Compound  Symmetry  Method  net magnetic moment μ [μB/atom]
AgF₃Mg  Imma  r²SCAN  0.00
Cl₂SSc₂  C2/m  r²SCAN  0.00
Ag₃Bi₂Rb₃  R-3m  r2SCAN+rVV10  0.00
LaFe2Al2B  P4/mmm  r²SCAN  0.00